We ran CCSD(T)//PBE0-D3(BJ) on the gas-phase reaction SiMe3(NC4H8) + H2O → SiMe3(OH) + pyrrolidine (NC4H8: pyrrolidino) (remark: not checked against measurements; the barrier from the reactants' complex may be much higher) and found that its single-step enthalpy barrier at 298 K from separated reactants is 81.4 kJ mol⁻¹. When the gas-phase reaction Ti(NMe2)3(OMe) → TiH(NMe2)3 + HCHO is calculated with r²SCAN-D4//PBE0-D3(BJ) (remark: not checked against measurements; the saddle lies below the separated products), the single-step barrier height in enthalpy at 298 K is 239.4 kJ mol⁻¹. When the gas-phase reaction TaCl5 + NH3 → TaCl4(NH2) + HCl is calculated with r²SCAN-D4//PBE0-D3(BJ) (remark: not checked against measurements; the barrier from the reactants' complex may be much higher), the single-step enthalpy barrier at 298 K from separated reactants is 20.9 kJ mol⁻¹. We ran r²SCAN-D4//ωB97X-D3(BJ) on the gas-phase reaction between GeH4 and atomic H yielding GeH3 and H2 by abstraction (remark: the same calculation in ωB97M-V missed its lab check on activation energies) and found that its activation enthalpy ΔH‡ at 298 K for the doublet pathway from isolated reactants is -13.8 kJ mol⁻¹. We ran CCSD(T)//PBE0-D3(BJ) on the gas-phase reaction SiMe2(OMe)2 + HF → SiMe2F(OMe) + MeOH (remark: not checked against measurements; the barrier from the reactants' complex may be much higher) and found that its single-step enthalpy barrier at 298 K from separated reactants is 61.5 kJ mol⁻¹. We ran ωB97M-V//ωB97X-D3(BJ) on the gas-phase protolysis Cu(hfac)(vtms) + HCl → Cu(vtms)Cl + Hhfac (Hhfac: hexafluoroacetylacetone (enol), hfac: hexafluoroacetylacetonate, vtms: vinyltrimethylsilane, SiC5H12) (remark: this method missed its lab check on activation energies; the saddle lies below the separated products) and found that its ΔH‡(298 K) relative to separated reactants on the singlet surface is 0.8 kJ mol⁻¹. When the gas-phase reaction La(NHMe)3 → LaH(NHMe)2 + HN=CH2 is calculated with ωB97M-V//PBE0-D3(BJ) (remark: not checked against measurements; the saddle lies below the separated products), the single-step barrier height in enthalpy at 298 K is 122.2 kJ mol⁻¹, the ΔG‡ (298 K, 1 bar), one step is 120 kJ mol⁻¹, the ΔG‡ (500 K, 1 bar), one step is 118 kJ mol⁻¹ and the ΔG‡ (700 K, 1 bar), one step is 115 kJ mol⁻¹. We ran ωB97M-V//PBE0-D3(BJ) on the gas-phase reaction Nb((CH3)3CN)(N(CH3)2)3 → Nb((CH3)3CN)(CH3NCH2)(N(CH3)2) + HN(CH3)2 (remark: this method missed its lab check on main-group barriers; the saddle lies below the separated products) and found that its activation enthalpy of an individual reaction step at 298 K is 147.1 kJ mol⁻¹. We ran CCSD(T)//PBE0-D3(BJ) on the gas-phase reaction TeH(iBu) → Te + isobutane (remark: not checked against measurements; the products need a change of spin) and found that its single-step barrier height in enthalpy at 298 K is 160.2 kJ mol⁻¹. When the gas-phase reaction Te(NMe2)2 + H2O → Te(NMe2)(OH) + HNMe2 is calculated with CCSD(T)//PBE0-D3(BJ) (remark: not checked against measurements; the barrier from the reactants' complex may be much higher), the single-step enthalpy barrier at 298 K from separated reactants is 38.8 kJ mol⁻¹. We ran PBE0-D3(BJ)//ωB97X-D3(BJ) on the gas-phase reaction NH3 + cyclo[OSiH2OSiH2OSiH2] → NH2SiH2OSiH2OSiH2OH (second reactant: a molecular model of a siloxane ring of three Si; surface modeled: silica) (remark: not checked against measurements) and found that its ΔH‡(298 K) relative to separated reactants on the singlet surface is 102.8 kJ mol⁻¹. We ran r²SCAN-D4//ωB97X-D3(BJ) on the gas-phase reaction MoH2Cp2 + HOSiH2OSiH2OH → MoH(OSiH2OSiH2OH)Cp2 + H2 (path: proton relay through the neighboring OH; second reactant: a molecular model of a pair of neighbouring silanols; surface modeled: silica) (remark: not checked against measurements; the direct proton transfer may be lower) and found that its ΔH‡(298 K) relative to separated reactants on the singlet surface is 140.0 kJ mol⁻¹. When the gas-phase reaction of AlH(CH3)2 with SiH3N(CH3)2 to give AlH(N(CH3)2)(CH3) and SiH3CH3 is calculated with PW6B95-D3(BJ)//ωB97X-D3(BJ) (remark: not checked against measurements), the ΔH‡(298 K) relative to separated reactants on the singlet surface is 1.1 kJ mol⁻¹. We ran CCSD(T)//ωB97X-D3(BJ) on the gas-phase protolysis SiCl(CH3)3 + N2H4 → SiCl(CH3)2(NHNH2) + CH4 (remark: the same calculation in ωB97M-V missed its lab check on activation energies) and found that its ΔH‡(298 K) relative to separated reactants on the singlet surface is 220.1 kJ mol⁻¹. We ran ωB97M-V//ωB97X-D3(BJ) on the gas-phase protolysis TiCl4 + (CH3)2NNH2 → Ti(CH3N(CH3)NH)Cl3 + HCl (remark: this method missed its lab check on activation energies) and found that its ΔH‡(298 K) relative to separated reactants on the singlet surface is 10.1 kJ mol⁻¹. When the gas-phase reaction La(NEtMe)3 → LaH(NEtMe)2 + MeN=CHMe is calculated with r²SCAN-D4//PBE0-D3(BJ) (remark: not checked against measurements; the saddle lies below the separated products), the single-step barrier height in enthalpy at 298 K is 89.5 kJ mol⁻¹. We ran r²SCAN-D4//PBE0-D3(BJ) on the gas-phase reaction Ta(nPr)Cl4 → TaHCl4 + propene (remark: not checked against measurements; the saddle lies below the separated products) and found that its single-step barrier height in enthalpy at 298 K is 90.1 kJ mol⁻¹. When the gas-phase reaction Si(NMe2)3(O2CH) → SiH(NMe2)3 + CO2 is calculated with CCSD(T)//PBE0-D3(BJ) (remark: not checked against measurements), the single-step barrier height in enthalpy at 298 K is 230.5 kJ mol⁻¹. When the gas-phase reaction SiH2(NMe2)2 + H2O → SiH(NMe2)2(OH) + H2 is calculated with CCSD(T)//PBE0-D3(BJ) (remark: not checked against measurements; the barrier from the reactants' complex may be much higher), the single-step enthalpy barrier at 298 K from separated reactants is 124.2 kJ mol⁻¹. We ran ωB97M-V//ωB97X-D3(BJ) on the gas-phase reaction WF6 + cyclo[OSiH2OSiH2] → W(OSiH2OSiH2F)F5 (second reactant: a molecular model of a siloxane ring of two Si; surface modeled: silica) (remark: not checked against measurements) and found that its ΔH‡(298 K) relative to separated reactants on the singlet surface is -6.1 kJ mol⁻¹. When the gas-phase protolysis RhCl(CO)2 + H2O2 → Rh(OOH)(CO)2 + HCl is calculated with CCSD(T)//ωB97X-D3(BJ) (remark: the same calculation in ωB97M-V missed its lab check on activation energies; its basis overbinds saddles with such heavy atoms, so the barrier is probably too low), the ΔH‡(298 K) relative to separated reactants on the singlet surface is 8.3 kJ mol⁻¹. We ran CCSD(T)//PBE0-D3(BJ) on the gas-phase reaction Al(CH3)2Cl → Al(CH2)Cl + CH4 (remark: the same calculation in ωB97M-V missed its lab check on main-group barriers) and found that its activation enthalpy of an individual reaction step at 298 K is 337.3 kJ mol⁻¹. We ran ωB97M(2)//PBE0-D3(BJ) on the gas-phase reaction SiMe2(OMe)2 + NH3 → SiMe(NH2)(OMe)2 + CH4 (remark: not checked against measurements; the barrier from the reactants' complex may be much higher) and found that its single-step enthalpy barrier at 298 K from separated reactants is 207.3 kJ mol⁻¹. When the gas-phase protolysis MoO2Br2 + CH3CH(CH3)OH → MoO2(CH3CH(CH3)O)Br + HBr is calculated with ωB97M-V//ωB97X-D3(BJ) (remark: this method missed its lab check on activation energies), the ΔH‡(298 K) relative to separated reactants on the singlet surface is 22.6 kJ mol⁻¹.